{"formula": "monoclinic hafnium oxide", "case": "carbon-carbon pair (C_O–C_O), charge -2, on the O site with 4 Hf at 2.14 to 2.25 Å and the O site with 3 Hf at 2.04 to 2.14 Å, atom: C with 1 C at 1.55 Å and 4 Hf at 2.10 to 2.72 Å, part of the defect", "xc": "r²SCAN", "ground-state q_Bader(C) [e]": -1.35}
{"formula": "the gas-phase dissociative electron attachment e⁻ + SiH(OMe)3 → Si(OMe)3⁻ + H", "xc": "ωB97M-V//ωB97X-D3(BJ)", "remark": "not checked against measurements", "thermodynamic energy threshold E_thr at 0 K [eV]": 2.64}
{"formula": "reaction HfCp(NH)* → HfCpN* + H* on Hf/N-terminated HfN(100)", "xc": "r2SCAN+rVV10//rev-vdW-DF2", "remark": "this method puts whole depositions too far uphill; the program warned about an electronic state", "reaction energy with each species adsorbed separately [eV]": 0.34}
{"formula": "zinc-blende BP", "sg": "F-43m", "case": "Ta on B's site, neutral, 2 unpaired electrons", "xc": "r2SCAN + T-matrix and Boltzmann transport", "remark": "this method missed its lab check; leaves out scattering by the defect's spin or reorientation", "defect concentration for a 10% reduction in lattice thermal conductivity at room temperature [cm⁻³]": 1.2e+18, "defect concentration for a 50% reduction in lattice thermal conductivity at room temperature [cm⁻³]": 1.9e+19}
{"formula": "O_i near the a-SiO2/a-InGaZnO4 interface", "case": "3.0 Å into the amorphous InGaZnO4 from interface 2, bonded to 1 In + 1 O at charge +1, bonded to 3 In at charge -2, Fermi level at the VBM of amorphous InGaZnO4, against O2 molecules", "xc": "HISS", "remark": "one site in one model; not checked against measurements", "defect formation energy in charge state -1 [eV]": 4.16}
{"formula": "beta-gallium oxide", "sg": "C2/m, no. 12", "case": "oxygen-oxygen pair (O_i–O_i), charge -1, spin 1/2, about Ci symmetry, nucleus: Ga with 5 O at 1.84 to 1.98 Å, 1.97 Å from the atom with the most spin, mean of 2 alike", "xc": "DD-PBE0 on HSE06 geometries", "remark": "this charge is never the stable one", "net spin within the atom's Voronoi cell [electrons]": -0.004}
{"formula": "amorphous SiO2 surface bearing 4.1 OH groups per nm²", "case": "reaction O-H* + MoF6 → O-MoF5* + HF at a full inhibitor layer of acetic acid (bound by AcOH + OH* → C2H3O2* + H2O; 3.4 per nm²), 1.45 nm² supercell, gas pressure 10 Pa", "xc": "transition-state theory on HSE06-D3(BJ)//r2SCAN+rVV10", "remark": "not checked against measurements; one patch of a glass that a learned potential made; the slab has a lower form; with estimated vibrations", "log10 of the rate constant from the adsorbed state in s⁻¹ at 400 °C": -3.4}
{"formula": "SiO2 on Si(111)", "case": "Si atom (bonded to 3 Si at 2.31 Å; 0.0 Å from the defect's centre; 1.2 Å into the Si from the interface) at a Si dangling bond (backed by three Si, a centre of the Pb family) (charge +1; 1.2 Å into the Si from the interface) in a stack", "xc": "HSE06", "remark": "one small model of the interface", "ground-state IAO charge of Si [e]": 0.27}